Computed values

tetragonal Sc2AsS in P4/mmm by r2SCAN meta-GGA => r.m.s. velocity on the Fermi surface 6.80 10⁵ m/s, a-axis plasma frequency 4.64 eV, plasma energy along the b direction 4.64 eV, Drude plasma frequency for E ∥ c 4.90 eV
orthorhombic CsLiZrS3 in Cmcm by HSE06, on the structure from HSEsol, of the electrons alone, at long wavelengths => HSE06 refractive index 2.323, HSE06-calculated refractive-index anisotropy Δn 0.445
Cs2CuNbTe4 in Pca21 by HSE06 hybrid DFT => theoretical minimum direct energy gap 1.94 eV, theoretical Eg^SOC 1.81 eV
trigonal SnSb4As3 in P-3m1 by r2SCAN meta-GGA => formation energy 0.00 eV per atom
Hg3ZnAu8O16 in P-4 by r2SCAN+rVV10 => energy relative to competing phases 22 meV atom⁻¹
tetragonal ZnGa2SnN4 in I-42m by HSE06 hybrid DFT => total magnetic moment per atom 0.00 μB/atom
Ni3InGa2 in P4/mmm by DFT (PBEsol) => shear modulus 54 GPa, modulus of elasticity in tension 146 GPa
monoclinic Cs9Sc(BO3)4 in C2 by r2SCAN meta-GGA => total magnetic moment per atom 0.00 μB/atom